HSE06@PBE run on Na₂LiGaAs₂ in Cmce, (110) surface plane, slab thickness = 4.6 Å finished: ionization potential = 4.19 eV
DFT (PBEsol) run on Ga₃PBi₂ in Imm2, (100) surface plane, slab thickness = 8.5 Å finished: ionization potential = 4.42 eV
HSEsol run on ordered In₀.₅Al₀.₅N in R-3m, (11-20) surface plane, slab thickness = 6.2 Å finished: ionization potential = 5.02 eV
HSE06@PBE run on PbBrI in R3m, sheet, 1 layer (remark: doubtful) finished: ionization potential = 7.06 eV
HSE06 hybrid DFT run on In3As2Sb in P3m1, (11-20) surface, 4.4 Å film finished: ionization potential = 5.36 eV
PBE+D2 run on Al₃NP₂ in P3m1, (11-20) surface plane, slab thickness = 7.2 Å finished: ionization potential = 5.53 eV
PBE+D4 run on AlN in Fm-3m, (110) surface, 11.5 Å film finished: ionization potential = 4.53 eV [experiment: AlN (P63mc): ionisation energy = 9.5 eV (air-exposed epitaxial film, unchanged after sputter and anneal, synchrotron ARUPS)]
HSEsol run on zinc(II) oxide, (110) film, approximately 9 Å thick, with Mg on the outermost Zn sites finished: ionization potential = 5.44 eV